First-principles data

Crystal, System, Functional, Remark, Minimum log10 ratio of the uptake rate on Cu(111) to that on Ta2O5 at 150 °C, Minimum log10 ratio of the uptake rate on Cu(111) to that on Ta2O5 at 250 °C, Minimum log10 ratio of the uptake rate on Cu(111) to that on Ta2O5 at 350 °C, Upper end of the range of log10(rate on Cu(111) / rate on Ta2O5) for uptake at 150 °C, Upper end of the range of log10(rate on Cu(111) / rate on Ta2O5) for uptake at 250 °C, Upper end of the range of log10(rate on Cu(111) / rate on Ta2O5) for uptake at 350 °C
clean Cu(111) vs. amorphous Ta2O5 with 4.7 OH/nm², "initial uptake of HfCl4 after the inhibitor ethanol (100 Pa; a layer with a one-molecule gap in each cell wherever it stays), precursor at 10 Pa", transition-state theory on rev-vdW-DF2//r2SCAN+rVV10 (no better than guessing on published processes), "this method missed its lab check on sticking probabilities; first steps on ideal surfaces, not a film's selectivity; one patch of a glass that a learned potential made; the limits are for a further step that takes 1 s or no time; the slab has a lower form; this approach missed its lab check on selectivity; uptake on Ta2O5 may be too low", -8.8, -10.2, -11.1, 0.0, 0.0, -0.1